DFT results

Crystal & Symmetry & Method & Result \\
\hline
Ba2InSn3 & Fmmm & DFT-r2SCAN & unscreened intraband plasma energy 3.42 eV; minimum unscreened plasma energy over polarizations 1.82 eV; first (lowest) plasmon energy 10.22 eV; solar-weighted absorptance of an optically thick sample 50 %; T_vis of a 10 nm film 32 %; width of the hyperbolic frequency range 0.00 eV \\
Cu2ZrIn & P63/mmc & DFT-r2SCAN & unscreened intraband plasma energy 3.54 eV; minimum unscreened plasma energy over polarizations 3.35 eV; first (lowest) plasmon energy 13.55 eV; solar-weighted absorptance of an optically thick sample 49 %; T_vis of a 10 nm film 21 %; width of the hyperbolic frequency range 0.00 eV \\
Rh5AgZn6 & Immm & DFT-r2SCAN & unscreened intraband plasma energy 5.12 eV; minimum unscreened plasma energy over polarizations 4.68 eV; first (lowest) plasmon energy 18.68 eV; plasmonic quality factor −ε1/ε2 at 633 nm 0.10; solar-weighted absorptance of an optically thick sample 40 %; T_vis of a 10 nm film 25 % \\
BaNi2In & R-3m & DFT-r2SCAN & unscreened intraband plasma energy 3.94 eV; minimum unscreened plasma energy over polarizations 1.77 eV; first (lowest) plasmon energy 9.82 eV; plasmonic quality factor −ε1/ε2 at 633 nm 0.09; solar-weighted absorptance of an optically thick sample 44 %; T_vis of a 10 nm film 36 % \\
LaIrZnAl & R3m & DFT-r2SCAN & unscreened intraband plasma energy 4.18 eV; minimum unscreened plasma energy over polarizations 2.86 eV; first (lowest) plasmon energy 13.06 eV; plasmonic quality factor −ε1/ε2 at 633 nm 0.60; solar-weighted absorptance of an optically thick sample 41 %; T_vis of a 10 nm film 38 % \\
Hf2WMn3 & R-3m & DFT-r2SCAN & unscreened intraband plasma energy 3.66 eV; minimum unscreened plasma energy over polarizations 3.26 eV; first (lowest) plasmon energy 9.85 eV; solar-weighted absorptance of an optically thick sample 42 %; T_vis of a 10 nm film 14 %; width of the hyperbolic frequency range 0.00 eV \\
Mg2Ni5Si4 & Fmmm & DFT-r2SCAN & unscreened intraband plasma energy 4.26 eV; minimum unscreened plasma energy over polarizations 2.80 eV; first (lowest) plasmon energy 18.28 eV; plasmonic quality factor −ε1/ε2 at 633 nm 0.16; solar-weighted absorptance of an optically thick sample 42 %; T_vis of a 10 nm film 30 % \\
La3Au8Al3 & C2/m & DFT-r2SCAN & unscreened intraband plasma energy 3.46 eV; minimum unscreened plasma energy over polarizations 2.76 eV; first (lowest) plasmon energy 12.02 eV; plasmonic quality factor −ε1/ε2 at 633 nm 0.30; solar-weighted absorptance of an optically thick sample 38 %; T_vis of a 10 nm film 30 % \\
HfZrRhPd & F-43m & DFT-r2SCAN & unscreened intraband plasma energy 5.95 eV; first (lowest) plasmon energy 11.64 eV; plasmonic quality factor −ε1/ε2 at 633 nm 1.1; solar-weighted absorptance of an optically thick sample 36 %; T_vis of a 10 nm film 52 %; mean imaginary part of the interband dielectric function from 800 to 2500 nm 30 \\
Ag7Zn4Al & C2/m & DFT-r2SCAN & unscreened intraband plasma energy 8.38 eV; minimum unscreened plasma energy over polarizations 7.91 eV; plasmonic quality factor −ε1/ε2 at 633 nm 1.3; solar-weighted absorptance of an optically thick sample 19 %; T_vis of a 10 nm film 33 %; width of the hyperbolic frequency range 0.00 eV \\
Pd2Pt3In2 & C2/m & DFT-r2SCAN & unscreened intraband plasma energy 5.31 eV; minimum unscreened plasma energy over polarizations 4.51 eV; plasmonic quality factor −ε1/ε2 at 633 nm 0.39; solar-weighted absorptance of an optically thick sample 36 %; T_vis of a 10 nm film 28 %; width of the hyperbolic frequency range 0.00 eV \\
TaVB2 & Amm2 & DFT-r2SCAN & unscreened intraband plasma energy 3.98 eV; minimum unscreened plasma energy over polarizations 3.40 eV; first (lowest) plasmon energy 23.81 eV; plasmonic quality factor −ε1/ε2 at 633 nm 0.04; solar-weighted absorptance of an optically thick sample 43 %; T_vis of a 10 nm film 27 % \\